We ran HSE06 ΔSCF on r²SCAN geometries on the O atom (of those within 4 Å) whose 1s level changes most at an O vacancy holding one H (charge -1; with two electrons trapped on metals) in amorphous InGaZnO4 (remark: not checked against measurements; a learned potential made the glass; without the cell's charged background, about 0.2 eV higher per unit of positive charge; some sites may ionize in a larger cell; some sites aren't minima in HSE06; some sites include a lasting rearrangement of the glass; most sites are probably less stable than at charge +1) and found that its O 1s core-level shift (CLS) averaged over 47 sites and referenced to the mean O binding energy in the defect-free film is -0.47 eV, its O 1s chemical shift with respect to the average O 1s binding energy in the defect-free film, lowest of 47 sites is -1.33 eV, its O 1s BE shift vs. the defect-free film's O mean (highest of 47 sites) is 0.93 eV, its relative O 1s binding energy (O mean in the defect-free film set to zero), mean across the 4 sites with 2 Ga + 1 Zn coordination is -0.20 eV, its relative O 1s binding energy (O mean in the defect-free film set to zero), mean across the 4 sites with 1 Ga + 2 Zn coordination is -0.76 eV and its relative O 1s binding energy (O mean in the defect-free film set to zero), mean across the 8 sites with 2 In + 1 Ga coordination is -0.29 eV.
When a single Cu adatom on one pseudomorphic layer of Ta grown on W(110) is calculated with r²SCAN+rVV10 (remark: the added element's arrangement is assumed), the adatom–Ta bond length (shortest) at the most stable site is 2.55 angstrom, the perpendicular height over the clean surface's highest atom, in the most favorable site is 1.96 angstrom, the Bader charge at the lowest-energy site is -0.41 e and the absolute Hirshfeld spin moment of the adatom at its most stable site is 0.00 μ_B.
We ran DFT-PBEsol on LaPtIn in P6̄2m (structure optimized with r2SCAN) and found that its ρ₀λ product along a (constant mean free path approximation) is 23.6 ×10⁻¹⁶ Ω m², its (ρ₀λ)_c, constant mean free path is 13.6 ×10⁻¹⁶ Ω m² and its ρ0λ from the directionally averaged conductivity in the constant-mean-free-path approximation is 19.0 ×10⁻¹⁶ Ω m².
When Ta on Al's site in α-Al2O3 in R-3c (in its lowest form at each charge) is calculated with DD-r²SCAN (remark: the supercell may bias an open shell's anisotropy; not checked against measurements), the lowest principal value of the force dipole tensor at defect charge q = 0 (positive when it dilates the crystal) is 16.5 eV, the second-largest principal component of the elastic dipole tensor for charge state 0 (positive if the defect expands the lattice) is 19.6 eV and the elastic dipole tensor, max. principal value (q = 0, > 0 for expansion) is 19.6 eV.
When La-doped polar orthorhombic ZrO₂ (Pca2₁) with La on 6.25% of cation sites and charge-compensating vacancies on 1.56% of O sites (no applied stress, random alloy modelled by one Zr₃₀La₂O₆₃ SQS, single-domain, axis convention: 1 the longest axis, 3 parallel to P on the fluorite-referenced branch) is calculated with DFT (LDA) (remark: not checked against measurements), the stiffness matrix element C44 is 81 GPa, the stiffness matrix element C55 is 80 GPa and the stiffness matrix element C66 is 110 GPa.
When an In atom (neighbours O at 2.13, 2.14, 2.16, 2.23 and 2.23 Å; nearest metal Zn at 3.09 Å; 2.7 Å from the defect) at an O vacancy (charge +1; the missing O was bonded to 4 In; nearest metals In at 2.2 Å, In at 2.3 Å, In at 2.4 Å and In at 2.7 Å) in amorphous In-Ga-Zn oxide (In:Ga:Zn = 10:1:1) is calculated with LAK on r²SCAN geometries (remark: not checked against measurements; a learned potential made the glass; it may ionize in a larger cell; the isotropic part lacks core polarization; this form is never the stable one in HSE06), the a_iso(¹¹⁵In) is 226 MHz, the ¹¹⁵In HFCC (smallest-magnitude principal component) is 225 MHz, the intermediate-magnitude principal value of the ¹¹⁵In hyperfine tensor is 225 MHz and the ¹¹⁵In hyperfine coupling tensor principal component (largest in magnitude) is 228 MHz.
We ran r²SCAN+rVV10 on NH₃ adsorbate on NH₂-modified α-cristobalite SiO₂(101) (NH₂: 4.9 nm⁻²) (non-dissociative adsorption, θ = 0.61 nm⁻²) (remark: the surface is metastable, as it has a lower form) and found that its closest H···N hydrogen-bonding contact, surface N-H as donor is 2.23 angstrom and its largest change in N–H bond distance upon adsorption is 0.004 angstrom.
When rutile TiO₂ with 4 Al_Ti and 2 V_O per 12-f.u. cell (one quasi-random cell, stress-free, space group Pm, the ideal rutile cell's axes a ≤ b, single domain at 0 K and fixed strain) is calculated with r²SCAN+rVV10 with PBEsol's Born charges and ε∞ (remark: this method missed its lab check; undoped rutile TiO2 comes out much too soft), the minimum principal static relative permittivity is 32.2, the second-largest principal static dielectric constant is 37.5 and the max. principal static k-value is 40.9.
We ran HSE06 on r²SCAN geometries on F-doped InGaZnO₄ (R3m, 2.78% of O sites substituted, 1.4×10²¹ cm⁻³) (crystal with Ga and Zn in separate layers, periodic array of neutral dopants, site beside 1 Ga and 3 Zn, at the undoped r2SCAN lattice, site symmetry m, no spin-orbit coupling) (remark: not checked against measurements; another form is close in energy, and other methods may prefer it) and found that its rms electron–impurity matrix element times supercell volume at momentum transfer 0.73 Å⁻¹, 1.51 eV from the band edge is 14 eV Å³.
When an added Ti atom (bonded to 5 O at 1.92 to 2.14 Å and 1 N at 2.00 Å; 2.1 Å into the amorphous HfO2 from the electrode's outer plane) at Ti on Hf's site (2.1 Å into the amorphous HfO2 from the electrode's outer plane) in a stack of amorphous HfO₂/amorphous SiO₂ stack sandwiched between TiN(001) electrodes with 1.7 additional oxygen atoms/nm² is calculated with PBEsol ΔSCF on r²SCAN geometries (remark: atoms' shifts narrowly missed their lab check; one small model of the interface; includes a wider rearrangement of the stack; a final state screened by an electron from the metal, up to 1 eV under the poorly screened one), the BE(Ti 2p3/2) from the Fermi level after calibration against a single measured line is 456.32 eV, the Ti 2p core-level shift relative to the mean binding energy inside the defect-free electrode is 0.75 eV, the Ti 2p core-level shift in the initial-state approximation, relative to the average for atoms inside the electrode in the absence of the defect is 1.06 eV and the screening contribution to the Ti 2p binding-energy shift, referenced to the average inside the electrode of the defect-free stack is -0.31 eV.
We ran r²SCAN+rVV10 on atomic F on the mono-H Si(100) 2×1 dimer surface (adsorbate surface density 0.85 × 10¹⁸ m⁻²) (remark: not checked against measurements; a bond of the surface opens) and found that its binding energy to the surface (negative if bound) is -3.76 eV and its adsorption energy relative to ½ F₂ is -2.89 eV.
We ran RPBE on r²SCAN geometries on Fe on Hf's site at the I2 stacking fault on (0001) in Hf in P6₃/mmc (remark: not checked against measurements) and found that its E_seg at the site nearest the fault plane, negative for binding is -0.169 eV.
We ran harmonic transition-state theory on r²SCAN+rVV10//rev-vdW-DF2 on SiH₂SiH₂(ads) → 2 SiH₂(ads) on CoSi₂(111) with Si termination (remark: the same calculation in rev-vdW-DF2 missed its lab check on barriers; no saddle was found on the path) and found that its log10 of the reverse reaction rate per site in s⁻¹ at unit coverages and 300 °C is 12.1.
When the reaction Ti(CH3CH(CH3)O)2N* + H* → Ti(CH3CH(CH3)O)N* + CH3CH(CH3)OH* on N/Ti-terminated TiN(100) is calculated with harmonic transition-state theory on RPBE//rev-vdW-DF2 (remark: the saddle is only one stage's, and another may be higher; a lower minimum than the products' lies just after the saddle; DFT didn't follow the whole path), the log10 of the reverse reaction rate per site in s⁻¹ at unit coverages and 300 °C is 9.8.
When CCHCHC* → CHCHC* + C* on the Si/Ti-terminated C54-TiSi₂(131) surface (a < b < c) is calculated with harmonic transition-state theory on optB88-vdW//rev-vdW-DF2 (remark: the same calculation in rev-vdW-DF2 missed its lab check on barriers; the surface itself rearranges; the saddle has no imaginary mode on a rigid slab; the barrier may be too low, as DFT didn't follow the whole path), the log10 of the reverse reaction rate per site in s⁻¹ at unit coverages and 300 °C is 2.8.
When m-phase Hf₀.₅Zr₀.₅O₂ (P21/c), Si dopant at 6.25% of cation sites, non-charge-compensated O vacancies at 1.56% of O sites (stress-free, Hf₁₅Zr₁₅Si₂O₆₃ SQS supercell, one configuration) is calculated with r²SCAN+rVV10, the ECN(O) is 3.1 and the mean bond length at O sites is 2.086 angstrom.
We ran scalar-relativistic LDA on an isolated neutral Na–Mg atom pair (lowest potential curve found, separated-atom asymptote set to zero) (remark: not checked against measurements) and found that its interaction potential at an internuclear distance of 0.1 Å is 9921.9 eV, its interaction potential at an internuclear distance of 0.125 Å is 6967.5 eV, its interaction potential at an internuclear distance of 0.15 Å is 5153.3 eV, its interaction potential at an internuclear distance of 0.2 Å is 3097.9 eV, its interaction potential at an internuclear distance of 0.25 Å is 1979.8 eV and its interaction potential at an internuclear distance of 0.3 Å is 1312.7 eV.
When an isolated neutral Si–Fe atom pair (best candidate found for the electronic ground state) is calculated with scalar-relativistic r²SCAN, the energy of the HOMO with the atoms 0.5 Å apart is -4.20 eV, the energy of the HOMO with the atoms 0.6 Å apart is -4.53 eV, the energy of the HOMO with the atoms 0.7 Å apart is -4.86 eV, the energy of the HOMO with the atoms 0.8 Å apart is -4.20 eV, the energy of the HOMO with the atoms 0.9 Å apart is -3.72 eV and the energy of the HOMO with the atoms 1 Å apart is -3.70 eV.
We ran B2GP-PLYP-D3(BJ)//ωB97X-D3(BJ) on the reaction Ru(PF₃)₃(g) + e⁻ → Ru(PF₃)₂⁻(g) + PF₃(g) (remark: not checked against measurements; a ground state's spin is unsure) and found that its thermochemical threshold at 0 K is -0.16 eV.
We ran ωB97M-V/C-PCM//B3LYP-D4 on the aqueous cleavage of the Ga-As bond of Ga(OH)2(H2O)-AsH2 (a cluster model of GaAs) by water (helped by NH3) (3 further explicit waters, etchant at 1 mol/L, hydrolysis) (remark: this method missed its lab check; a structure keeps a stray imaginary mode; includes the metal's uptake of water; the metal may hold too few waters) and found that its relative Gibbs free energy of the intermediate at 25 °C (bond not yet cleaved, nothing new on the metal centre apart from water, separated reactants = 0) is 59.4 kJ mol⁻¹.
We ran r²SCAN+rVV10 on rescaled rev-vdW-DF2 geometries on the nitrogen atom adsorbed on the (110) surface of rhodium (1.6 N/nm², most stable site) (remark: the same calculation in rev-vdW-DF2 missed its lab check on pure metals) and found that its ΔE_N = E(N*) + (3/2) E(H₂, gas) − E(*) − E(NH₃, gas) is 0.68 eV.
When an O atom (bonded to 1 In, 1 Ga and 1 Zn at 1.77 to 2.06 Å) in a-In–Ga–Zn–O with cation ratio In:Ga:Zn = 1:2:1 (quenched sample no. 4, free of defects) is calculated with LAK on r²SCAN geometries (remark: such values missed their lab check; a learned potential made the glass), the electric quadrupole coupling constant C_Q of the O-17 nucleus is 3.96 MHz.
When the gas-phase dissociative ionization e⁻ + TaHF → TaH + F⁺ + 2 e⁻ is calculated with CCSD(T)//ωB97X-D3(BJ) (remark: not checked against measurements; includes a large, rough spin-orbit shift; a ground state's spin is unsure), the thermochemical threshold at 0 K is 23.62 eV.
We ran r²SCAN+rVV10 on I adsorbed on clean Ag(111), coverage 6.9 nm⁻² (surface area of 0.86 nm² per cell) (remark: a rebuilt layer, which a real surface needn't reach) and found that its initial mean Bader charge of surface Ag later bonded to 2 added I is -0.02 e, its mean net atomic charge (Bader) after modification, surface Ag with 2 added I neighbours is 0.13 e, its mean Ag–Ag back-bond length before modification, for back bonds that stay intact, surface Ag bonded to 2 of the added I is 2.881 angstrom and its mean bond distance from surface Ag carrying 2 added I to its back-bonded Ag neighbours, intact bonds, after modification is 2.885 angstrom.